DFT results

a (010)-oriented Se1 Te2 Zn3 surface (Imm2, no. 44) was studied in r²SCAN, where its surface energy σ equals 0.30 J/m^2.

The (31-1) surface of Nb5C2 (C2/c) was studied in r²SCAN, where its surface energy σ equals 2.73 J/m^2.

a (100)-oriented F6 Sn1 Zr1 surface (P2/c, no. 13) was studied in r2SCAN+rVV10, where its surface energy σ equals 0.33 J/m^2.

Within r²SCAN, a (310)-oriented Cu2 Hg1 Tm2 surface (P4/mbm, no. 127) is found to have a surface energy σ of 1.33 J/m^2.